Calculated properties

Ba2In2Pd (C2/m) | r2SCAN | λ_dip (reflectance): 410 nm | dip reflectance: 42 %
Cr3Ni (Cmmm) | r2SCAN | λ_dip (reflectance): 560 nm | dip reflectance: 54 %
Sc6PdAs2S3 (C2/m) | r2SCAN | λ_dip (reflectance): 400 nm | dip reflectance: 30 %
BaFPRh (P4/nmm) | r2SCAN | λ_dip (reflectance): 470 nm | dip reflectance: 26 %
Au2BaGe2 (I4/mmm) | r2SCAN | λ_dip (reflectance): 650 nm | dip reflectance: 45 %
Mg14SnZr (P-6m2) | r2SCAN | λ_dip (reflectance): 550 nm | dip reflectance: 74 %
Cu2Ni3Sc (P6/mmm) | r2SCAN | λ_dip (reflectance): 450 nm | dip reflectance: 49 %
Bi2CSc6 (Fm-3m) | r2SCAN | λ_dip (reflectance): 490 nm | dip reflectance: 34 %
antiperovskite CTi3Tl | r2SCAN | λ_dip (reflectance): 740 nm | dip reflectance: 42 %
Mg8Pd2Pt (Immm) | r2SCAN | λ_dip (reflectance): 520 nm | dip reflectance: 55 %
ZnZr3 (Pm-3n) | r2SCAN | λ_dip (reflectance): 530 nm | dip reflectance: 60 %
Hf6Ir5Mn (Immm) | r2SCAN | λ_dip (reflectance): 480 nm | dip reflectance: 42 %
Pt9Sc2Sr (R-3m) | r2SCAN | λ_dip (reflectance): 410 nm | dip reflectance: 57 %
TiRhCu (Pnma) | r2SCAN | λ_dip (reflectance): 440 nm | dip reflectance: 51 %
BiSc2Sn3 (I4_1/amd) | r2SCAN | λ_dip (reflectance): 510 nm | dip reflectance: 54 %
PtSbSr (I4_1md) | r²SCAN+rVV10 | λ_dip (reflectance): 640 nm | dip reflectance: 41 %